Calculated properties

[HISS] Sc2PdAu [P4/mmm], (110) surface, 9.4 Å film: work function = 3.53 eV